Calculated properties

Compound, Space group, Case, Theory, Remark, Result
hexagonal Zr-Ti-Pt compound Zr3Ti2Pt3, "P63/mcm, no. 193", "neutral Ti_i, 32-atom host supercell", DFT-r2SCAN, -, largest host-atom relaxation distance 1.894 Å
orthorhombic yttrium platinum germanide YPt2Ge, "Pnma, no. 62", "Al_Ge, substitution level 1/8", r2SCAN+SOC, -, DOS near E_F (about ±0.4 eV) 0.333 states/eV per atom
orthorhombic calcium molybdenum oxide CaMo2O4, "Cmcm, no. 63", "neutral v_Mo, 42-atom host supercell", HSE12, -, DOS near E_F (about ±0.4 eV) 0.133 states/eV per atom
ScZr5N6, C2/m, "O substituting for N (site 1 of 2), 1 in 18", DFT-HSE06, -, DOS near E_F (about ±0.4 eV) 0.261 states/eV per atom
tetragonal Zr-Ti-Pd-In compound ZrTiPdIn, "P4mm, no. 99", "(110) slab, 8.5 Å slab", HSEsol, doubtful: it includes the strain energy of another functional's geometry, surface energy γ 1.56 J m⁻²
trigonal In2PAs, "P3m1, no. 156", "Te_P (site 3 of 4), substitution level 1/12", r2SCAN+D4, -, calculated largest energy gap near the Fermi level 0.354 eV; calculated gap between the highest occupied and lowest unoccupied levels 0.000 eV
Zn2HfO4, Imma, "neutral Hf vacancy, 28-atom cell", DFT-r2SCAN, -, calculated largest energy gap near the Fermi level 2.394 eV; calculated gap between the highest occupied and lowest unoccupied levels 0.000 eV
tetragonal Mo-Pd-Al compound MoPd6Al, "P4/mmm, no. 123", "Pb_Mo, substitution level 1/4", DFT (LDA), -, DOS near E_F (about ±0.4 eV) 0.663 states/eV per atom; net spin magnetisation per cell 0.005 μB; maximum local spin moment 0.001 μB
orthorhombic Ti-Ta-Ru compound Ti5TaRu6, "Immm, no. 71", "(001) slab, 6.5 Å slab", r2SCAN+SOC, doubtful: it includes the strain energy of another functional's geometry, surface energy γ 2.73 J m⁻²
InMoO4F, C2/m, "As substituting for O (site 3 of 3), 1 in 16", DFT (LDA), doubtful, calculated largest energy gap near the Fermi level 1.199 eV
monoclinic Pb4SSe3, "P21/m, no. 11", "neutral v_S, 32-atom host supercell", DFT-r2SCAN, -, calculated gap between the highest occupied and lowest unoccupied levels 0.137 eV
trigonal barium titanium vanadium oxide BaTiV2O8, "P-3m1, no. 164", "(10-10) slab, 4.8 Å slab", DFT-PBEsol, -, ionisation energy 4.20 eV
tetragonal francium lithium tungsten oxide FrLiWO4, "I-4, no. 82", "neutral O_i, 28-atom host supercell", DD-r2SCANH, doubtful, calculated largest energy gap near the Fermi level 5.677 eV
monoclinic Hf3Zr2C3N2, "Cm, no. 8", -, DFT-r2SCAN, "doubtful: the k-mesh, or the interpolation on it, may be too coarse", DOS near E_F (about ±0.4 eV) 0.209 states/eV per atom
cubic V-Ru-Zn compound VRu2Zn, "Fm-3m, no. 225", "neutral Va_Zn, 32-atom host supercell", DFT-r2SCAN, -, mean radial displacement of the defect's first coordination shell (positive outward) -0.083 Å; largest host-atom relaxation distance 0.083 Å
Co2AgCu, I4/mmm, "(100) surface, 3.6 Å film", HISS, doubtful: it includes the strain energy of another functional's geometry, surface energy γ 1.21 J m⁻²
tetragonal Ba2CaReO6, -, -, DFT-PBEsol, -, DOS near E_F (about ±0.2 eV) 0.442 states/eV per atom
triclinic Ti-Al compound Ti3Al7, "P-1, no. 2", "Sn_Al (site 3 of 4), substitution level 1/21", rev-vdW-DF2, doubtful: it includes the strain energy of another functional's geometry, energy of substitution 1.05 eV
rhombohedral indium gallium phosphide InGa6P7, "R3m, no. 160", "neutral v_Ga (site 5 of 6), 42-atom host supercell", DFT-HSE06, -, calculated largest energy gap near the Fermi level 1.077 eV; calculated gap between the highest occupied and lowest unoccupied levels 0.000 eV
tetragonal cesium silver bromide CsAgBr3, "I4/mmm, no. 139", -, PET-OMat-S (machine-learned potential), -, Θ_D (elastic) 101.0 K
cubic Zr-Ni-Cu-Al compound ZrNiCuAl, "F-43m, no. 216", "(110) slab, 4.3 Å slab", DFT-r2SCAN, -, ionisation energy 4.02 eV
monoclinic thallium selenide Tl2Se5, "C2/m, no. 12", -, DFT-PBEsol, -, isotropic shear modulus μ (Hill approximation) 11.54 GPa; aggregate Young's modulus Y (VRH) 30.69 GPa; ν_VRH 0.329; longitudinal wave speed c_L in a polycrystal 2.516 km s⁻¹; polycrystalline shear wave velocity 1.269 km s⁻¹; Θ_D (elastic) 141.9 K
orthorhombic V-Pd compound V2Pd3, "Cmcm, no. 63", "(001) slab, 4.3 Å slab", DFT-PBEsol, -, E_vac − E_F 4.78 eV
monoclinic Ca3Bi3As2PS3, "Cm, no. 8", -, CAM-B3LYP, -, calculated band gap E_g 3.79 eV